Relaxed structures from a DFT study of interstitial O at the As core of the 30° Shockley partial in BAs (F-43m)

They can include metastable forms and reference structures, such as a clean host or a free molecule. Learned potentials proposed many of the starting structures, and made any amorphous part.

The defect in the dipole's cell (As288B288O, charge -1, net moment 1 μB), relaxed in r2SCAN:
577
Lattice="18.0959 -16.6167 0.8433 17.1672 16.6167 -0.6945 0 0 13.5337" pbc="T T T"
As 10.551 7.95 -0.27
B 12.527 8.635 -0.169
B 24.259 8.645 -0.208
B 14.582 3.104 -0.051
As 14.528 5.176 -0.11
As 20.4 5.18 -0.09
B 16.484 5.866 -0.089
B 22.338 5.88 -0.136
As 16.465 7.938 -0.103
As 22.32 7.942 -0.145
B 18.421 8.626 -0.099
As 12.545 10.719 -0.148
As 18.427 10.698 -0.077
B 14.522 11.398 -0.086
B 20.378 11.386 -0.096
As 18.514 2.414 -0.014
B 20.447 3.112 -0.043
As 14.57 13.473 -0.019
As 20.404 13.458 -0.044
B 16.544 14.167 0.005
As 16.672 -0.353 0.097
B 12.792 0.331 0.097
B 18.599 0.342 0.072
As 14.825 -3.122 0.207
B 22.656 -2.406 0.224
As 10.886 -0.376 0.173
B 10.935 -2.461 0.27
B 9.052 -5.284 0.411
As 9.042 -3.255 0.408
As 26.687 -3.017 0.42
As 7.092 -5.926 0.503
B 26.681 -5.13 0.468
B 5.178 -2.469 0.606
As 5.229 -0.372 0.73
B 28.707 -2.375 0.773
B 3.336 0.348 0.805
As 34.765 -0.355 0.967
B 32.851 0.351 1.016
As 3.488 2.438 0.955
B 5.446 3.129 0.99
As 5.567 5.202 1.122
As 28.852 -0.295 1.154
B 29.113 3.184 1.295
As 29.138 5.233 1.323
B 7.561 5.875 1.291
As 9.625 2.385 1.405
B 25.252 5.916 1.445
B 9.56 8.659 1.386
As 27.18 2.523 1.487
As 11.56 5.171 1.492
As 23.322 5.197 1.542
As 13.516 7.944 1.54
As 25.241 7.964 1.452
As 21.437 2.422 1.648
B 11.592 3.096 1.558
B 23.361 3.13 1.584
As 17.472 5.175 1.613
B 13.526 5.866 1.559
B 19.418 5.867 1.601
As 19.398 7.935 1.589
B 15.482 8.63 1.584
B 21.344 8.626 1.559
As 15.495 10.706 1.608
As 21.344 10.689 1.577
B 17.458 11.395 1.625
B 21.535 0.35 1.731
As 15.579 2.411 1.667
B 17.522 3.105 1.664
As 17.499 13.469 1.685
B 19.458 14.165 1.675
B 17.742 -13.474 1.836
As 13.757 -0.361 1.812
As 19.604 -0.348 1.765
As 25.398 -0.294 1.753
B 9.87 0.338 1.832
B 15.685 0.339 1.777
As 15.786 -14.174 1.85
As 17.793 -11.403 1.9
B 19.754 -10.711 1.913
As 19.776 -8.636 1.943
B 15.865 -7.945 1.945
As 15.852 -5.878 1.937
B 17.798 -5.185 1.924
As 17.755 -3.114 1.878
B 13.84 -2.433 1.895
B 19.699 -2.42 1.872
As 8.064 -0.54 1.856
B 13.913 -10.699 1.957
As 13.919 -8.637 1.978
B 21.74 -7.946 1.983
As 21.736 -5.869 1.971
B 11.946 -5.206 1.998
B 23.699 -5.172 2.033
As 11.911 -3.135 1.962
As 23.667 -3.092 1.965
B 25.62 -2.357 2.021
As 25.682 -8.652 2.121
B 10.026 -7.979 2.079
As 10.017 -5.93 2.088
B 8.064 -2.547 2.104
As 27.676 -5.856 2.206
B 6.12 -5.244 2.219
B 27.166 0.571 2.173
As 6.129 -3.189 2.256
B 29.662 -5.195 2.375
As 29.704 -3.114 2.449
B 6.302 0.332 2.404
B 31.708 -2.441 2.525
As 2.382 -0.357 2.493
B 0.462 0.348 2.543
As 6.407 2.417 2.617
As 31.9 -0.356 2.693
B 30.025 0.348 2.775
As 30.078 2.452 2.926
B 8.396 3.04 2.875
As 8.543 5.149 3.014
B 28.168 5.923 3.036
B 26.207 3.288 3.139
As 26.207 5.292 3.133
B 10.537 5.842 3.142
As 10.549 7.944 3.116
B 22.344 5.877 3.246
As 22.323 7.94 3.237
B 12.524 8.634 3.216
B 24.267 8.632 3.174
As 12.542 10.721 3.239
As 12.62 2.391 3.307
As 24.326 2.459 3.279
B 14.572 3.102 3.333
B 20.452 3.109 3.338
As 14.524 5.175 3.271
As 20.404 5.179 3.292
B 16.482 5.865 3.294
As 16.465 7.938 3.279
B 18.421 8.628 3.284
As 18.43 10.701 3.306
B 14.519 11.399 3.302
B 20.385 11.392 3.287
As 20.42 13.466 3.339
B 24.362 0.369 3.392
As 18.518 2.414 3.366
As 14.564 13.475 3.372
B 16.538 14.167 3.395
As 18.695 -14.177 3.517
B 20.669 -13.479 3.531
As 16.685 -0.352 3.475
As 22.478 -0.336 3.461
B 12.758 0.323 3.493
B 18.617 0.342 3.451
B 14.845 -13.465 3.571
As 14.878 -11.397 3.627
As 20.726 -11.405 3.604
B 16.828 -10.707 3.605
As 16.841 -8.637 3.631
B 18.795 -7.946 3.633
As 18.784 -5.875 3.624
B 14.87 -5.19 3.63
B 20.738 -5.184 3.643
As 14.829 -3.122 3.587
As 20.695 -3.112 3.589
B 16.765 -2.424 3.558
B 22.642 -2.406 3.611
As 10.824 -0.367 3.576
B 22.702 -10.721 3.661
As 11.004 -8.649 3.747
As 22.728 -8.639 3.691
B 12.945 -7.95 3.682
As 12.931 -5.889 3.676
B 10.922 -2.447 3.657
B 24.704 -7.955 3.79
As 24.711 -5.857 3.76
B 9.039 -5.244 3.796
B 26.687 -5.139 3.85
As 9.016 -3.184 3.796
As 26.701 -3.033 3.798
As 7.094 -5.927 3.885
B 5.207 -2.461 3.991
B 27.228 0.566 3.997
O 8.635 2.222 3.98
B 28.734 -2.393 4.135
As 5.326 -0.368 4.102
B 3.399 0.342 4.184
As 34.747 -0.355 4.376
As 28.984 -0.319 4.414
B 32.825 0.35 4.428
As 3.556 2.428 4.369
B 5.562 3.107 4.409
As 5.592 5.184 4.517
B 29.132 3.193 4.644
As 27.212 2.515 4.717
As 29.144 5.237 4.696
B 7.579 5.841 4.687
B 9.563 8.657 4.773
As 11.556 5.161 4.882
As 23.319 5.198 4.934
B 13.526 5.859 4.943
B 25.25 5.918 4.857
As 13.516 7.939 4.923
As 25.24 7.965 4.856
B 21.343 8.624 4.941
As 25.525 -0.28 5.012
As 15.583 2.409 5.049
As 21.432 2.423 5.04
B 11.667 3.081 4.987
B 17.525 3.105 5.045
B 23.354 3.132 4.975
As 17.472 5.175 4.994
B 19.419 5.867 4.983
As 19.397 7.934 4.971
B 15.483 8.627 4.966
As 15.497 10.702 4.99
As 21.343 10.687 4.961
B 17.461 11.392 5.007
B 21.515 0.35 5.139
As 17.504 13.466 5.065
B 19.463 14.165 5.055
As 15.781 -14.175 5.242
B 17.74 -13.474 5.227
As 13.773 -0.366 5.185
As 19.593 -0.349 5.167
B 15.695 0.338 5.152
As 17.792 -11.402 5.287
B 13.916 -10.695 5.336
B 19.756 -10.711 5.3
As 19.777 -8.636 5.328
B 15.866 -7.944 5.328
As 15.851 -5.878 5.321
B 17.797 -5.185 5.308
As 11.918 -3.146 5.339
As 17.753 -3.115 5.262
As 23.68 -3.081 5.343
B 13.845 -2.438 5.274
B 19.695 -2.421 5.259
As 9.832 2.214 5.269
As 13.921 -8.635 5.36
B 21.743 -7.946 5.369
As 21.74 -5.867 5.354
B 11.95 -5.213 5.375
B 23.706 -5.166 5.414
B 25.645 -2.345 5.384
B 9.906 0.201 5.37
As 25.693 -8.671 5.52
B 10.026 -7.982 5.456
As 10.019 -5.936 5.458
B 8.06 -2.562 5.544
As 27.673 -5.856 5.593
B 6.118 -5.25 5.603
As 6.126 -3.198 5.65
B 29.656 -5.189 5.764
As 29.692 -3.104 5.844
B 6.27 0.334 5.837
B 31.689 -2.435 5.916
As 8.072 -0.565 5.854
As 2.406 -0.358 5.861
B 0.489 0.349 5.913
As 31.802 -0.343 6.107
As 6.57 2.39 6.126
B 29.853 0.382 6.196
As 30.028 2.464 6.315
As 8.589 5.129 6.445
B 28.174 5.908 6.418
B 26.267 3.118 6.51
As 26.241 5.201 6.509
B 10.559 5.851 6.54
As 10.555 7.948 6.5
B 8.611 3.027 6.613
B 22.337 5.878 6.631
As 22.319 7.94 6.621
B 12.53 8.634 6.599
B 24.259 8.642 6.558
As 12.546 10.718 6.619
B 24.512 0.381 6.739
As 12.672 2.387 6.732
As 24.348 2.442 6.654
B 14.606 3.102 6.731
B 20.446 3.111 6.723
As 14.531 5.175 6.659
As 20.4 5.18 6.676
B 16.486 5.866 6.678
As 16.466 7.938 6.664
B 18.422 8.627 6.668
As 18.428 10.698 6.69
B 14.523 11.397 6.681
B 20.381 11.387 6.671
As 14.57 13.473 6.748
As 20.409 13.46 6.724
As 22.56 -0.336 6.821
B 18.6 0.341 6.838
As 18.513 2.413 6.751
B 16.544 14.167 6.771
As 18.709 -14.177 6.896
B 20.683 -13.479 6.914
B 16.761 -2.426 6.943
As 16.674 -0.354 6.863
B 12.82 0.309 6.881
B 14.821 -13.472 6.957
As 14.869 -11.4 7.011
As 20.733 -11.406 6.987
B 16.823 -10.709 6.989
B 22.711 -10.728 7.046
As 16.84 -8.637 7.014
B 18.795 -7.946 7.016
As 18.786 -5.873 7.006
B 14.868 -5.193 7.014
B 20.742 -5.181 7.025
As 14.827 -3.125 6.973
As 20.702 -3.108 6.97
B 22.656 -2.407 6.99
As 10.941 -0.458 7.004
As 11 -8.655 7.131
As 22.732 -8.643 7.074
B 12.942 -7.955 7.065
As 12.928 -5.893 7.061
As 24.709 -5.854 7.143
B 10.958 -2.513 7.064
B 24.705 -7.953 7.173
B 9.055 -5.299 7.179
B 26.681 -5.132 7.236
As 9.05 -3.277 7.18
As 26.687 -3.018 7.187
As 7.092 -5.931 7.269
B 5.186 -2.466 7.376
B 28.706 -2.375 7.539
As 5.25 -0.364 7.503
B 3.353 0.35 7.581
As 34.765 -0.355 7.733
B 32.851 0.352 7.781
As 3.553 2.433 7.753
B 5.568 3.106 7.814
As 28.851 -0.296 7.92
As 5.597 5.186 7.906
B 29.11 3.185 8.06
As 29.137 5.233 8.09
B 7.583 5.853 8.078
B 25.251 5.914 8.211
As 25.24 7.962 8.22
B 9.566 8.66 8.155
As 27.178 2.523 8.253
As 11.57 5.167 8.27
As 23.322 5.196 8.309
B 13.534 5.865 8.33
As 13.518 7.944 8.308
B 21.344 8.624 8.326
As 21.344 10.687 8.344
As 9.67 2.35 8.355
As 15.595 2.408 8.445
As 21.437 2.422 8.415
B 11.627 3.086 8.364
B 17.532 3.105 8.435
B 23.36 3.129 8.351
As 17.474 5.175 8.381
B 19.419 5.867 8.368
As 19.398 7.934 8.356
B 15.484 8.63 8.351
As 15.495 10.706 8.374
B 17.458 11.394 8.392
B 19.457 14.164 8.441
As 19.604 -0.348 8.532
As 25.397 -0.294 8.519
B 21.535 0.35 8.497
As 17.499 13.468 8.451
As 15.787 -14.174 8.615
B 17.745 -13.474 8.602
As 17.755 -3.115 8.644
B 19.699 -2.42 8.638
As 8.083 -0.567 8.624
As 13.778 -0.37 8.594
B 9.903 0.289 8.627
B 15.699 0.336 8.55
As 17.794 -11.402 8.667
B 13.912 -10.699 8.723
B 19.757 -10.712 8.68
As 13.919 -8.637 8.745
As 19.777 -8.637 8.71
B 15.865 -7.945 8.712
B 21.741 -7.949 8.75
As 15.851 -5.878 8.704
As 21.736 -5.87 8.737
B 17.797 -5.185 8.69
As 11.928 -3.169 8.745
As 23.667 -3.092 8.731
B 13.849 -2.443 8.668
B 10.026 -7.985 8.847
B 11.954 -5.227 8.773
B 23.699 -5.171 8.799
B 25.619 -2.357 8.787
As 25.694 -8.662 8.9
As 10.02 -5.939 8.858
B 8.071 -2.571 8.873
B 27.165 0.571 8.94
As 27.677 -5.856 8.972
B 6.12 -5.249 8.986
As 6.13 -3.196 9.025
B 29.664 -5.194 9.142
As 29.704 -3.114 9.215
B 6.334 0.315 9.2
B 31.708 -2.441 9.291
As 2.381 -0.358 9.256
B 0.461 0.348 9.306
As 31.899 -0.356 9.458
B 30.023 0.348 9.54
As 6.553 2.384 9.519
As 30.076 2.452 9.691
As 8.577 5.138 9.822
B 28.168 5.922 9.804
B 8.575 3.027 9.896
B 26.207 3.288 9.906
As 26.206 5.292 9.9
B 10.554 5.853 9.92
As 10.553 7.951 9.883
B 24.267 8.629 9.941
As 24.326 2.459 10.046
As 14.53 5.175 10.043
B 22.344 5.876 10.014
As 16.466 7.938 10.047
As 22.323 7.939 10.005
B 12.528 8.637 9.984
As 12.543 10.723 10.005
As 12.639 2.395 10.094
As 18.523 2.414 10.137
B 14.587 3.101 10.109
B 20.456 3.109 10.107
As 20.405 5.178 10.059
B 16.485 5.866 10.063
B 18.422 8.627 10.051
As 18.429 10.699 10.072
B 14.519 11.399 10.069
B 20.383 11.389 10.053
As 14.563 13.475 10.138
As 20.415 13.461 10.105
As 16.692 -0.354 10.247
As 22.478 -0.335 10.227
B 18.622 0.342 10.22
B 24.362 0.369 10.158
B 16.537 14.167 10.16
As 18.697 -14.177 10.278
B 14.841 -13.465 10.334
B 20.676 -13.478 10.295
B 16.769 -2.425 10.327
As 10.838 -0.396 10.346
B 12.765 0.322 10.263
As 14.876 -11.396 10.392
As 20.73 -11.405 10.37
B 16.826 -10.706 10.369
B 22.708 -10.723 10.428
As 16.84 -8.636 10.397
B 18.793 -7.944 10.398
As 18.783 -5.874 10.39
B 14.872 -5.193 10.4
B 20.737 -5.182 10.408
As 14.834 -3.125 10.36
As 20.695 -3.111 10.355
B 10.931 -2.468 10.427
B 22.641 -2.405 10.377
As 11.004 -8.651 10.517
As 22.73 -8.639 10.456
B 12.946 -7.955 10.453
As 12.935 -5.897 10.45
As 24.711 -5.853 10.524
B 24.704 -7.949 10.555
B 9.04 -5.251 10.565
B 26.687 -5.137 10.616
As 9.02 -3.194 10.567
As 26.701 -3.031 10.564
As 7.093 -5.931 10.653
B 5.2 -2.47 10.757
B 27.228 0.566 10.763
B 28.735 -2.392 10.901
As 5.31 -0.38 10.87
B 3.388 0.341 10.944
As 34.743 -0.356 11.139
As 3.543 2.429 11.13
As 28.984 -0.319 11.181
B 32.822 0.35 11.192
B 5.546 3.108 11.193
As 5.59 5.191 11.285
B 29.132 3.192 11.411
As 27.212 2.515 11.484
As 29.144 5.237 11.463
B 7.575 5.862 11.456
B 9.563 8.664 11.539
As 9.621 2.354 11.644
As 11.56 5.164 11.649
B 25.25 5.918 11.625
As 25.24 7.966 11.624
B 11.596 3.082 11.725
B 23.356 3.132 11.743
As 23.32 5.198 11.702
B 13.528 5.862 11.712
As 13.516 7.941 11.691
As 19.397 7.934 11.738
B 15.483 8.628 11.734
B 21.343 8.623 11.708
As 21.342 10.685 11.728
As 25.525 -0.279 11.779
As 15.588 2.411 11.82
As 21.434 2.423 11.808
B 17.528 3.105 11.814
As 17.474 5.175 11.763
B 19.419 5.867 11.75
As 15.496 10.702 11.757
B 17.459 11.392 11.774
As 17.501 13.465 11.832
B 19.458 14.162 11.82
As 19.595 -0.349 11.936
B 15.695 0.339 11.92
B 21.517 0.35 11.907
As 15.775 -14.174 12.002
B 17.73 -13.473 11.984
As 17.789 -11.401 12.049
As 17.755 -3.115 12.031
B 13.845 -2.435 12.043
B 19.697 -2.421 12.027
As 13.771 -0.362 11.955
B 9.808 0.303 12.003
B 13.916 -10.696 12.104
B 19.751 -10.707 12.061
As 13.922 -8.637 12.13
As 19.775 -8.633 12.091
B 15.866 -7.945 12.096
B 21.74 -7.941 12.13
As 15.852 -5.878 12.09
As 21.738 -5.863 12.117
B 11.95 -5.212 12.146
B 17.798 -5.185 12.075
As 11.918 -3.144 12.11
As 23.68 -3.078 12.108
B 10.026 -7.981 12.226
As 10.019 -5.934 12.229
B 23.705 -5.162 12.178
B 25.645 -2.344 12.15
As 25.69 -8.656 12.28
B 8.05 -2.555 12.302
As 27.673 -5.852 12.359
B 6.116 -5.252 12.37
As 6.121 -3.201 12.415
B 29.657 -5.187 12.531
As 29.692 -3.102 12.611
As 8.047 -0.548 12.579
As 2.395 -0.361 12.622
B 6.238 0.332 12.599
B 31.689 -2.434 12.683
B 0.481 0.348 12.675
As 31.803 -0.342 12.873
As 6.507 2.397 12.891
B 29.854 0.382 12.963
As 30.029 2.464 13.082
B 8.557 3.041 13.201
As 8.564 5.146 13.191
B 28.175 5.908 13.185
B 26.269 3.118 13.278
As 26.242 5.201 13.277
B 10.547 5.854 13.297
As 24.349 2.442 13.422
B 24.513 0.382 13.507
As 12.633 2.401 13.461
As 18.687 -14.176 13.65
As 22.561 -0.336 13.589
B 14.822 -13.472 13.724
B 20.644 -13.475 13.66
As 20.721 -11.401 13.746
As 20.703 -3.107 13.738
B 16.76 -2.425 13.71
As 14.869 -11.401 13.778
B 16.823 -10.71 13.755
B 22.696 -10.711 13.802
As 16.84 -8.638 13.781
As 22.725 -8.631 13.834
B 12.942 -7.953 13.835
B 18.795 -7.946 13.783
As 12.927 -5.889 13.83
As 18.786 -5.873 13.774
B 14.867 -5.191 13.782
B 20.742 -5.181 13.792
As 11 -8.654 13.899
B 24.699 -7.94 13.934
As 24.706 -5.847 13.906
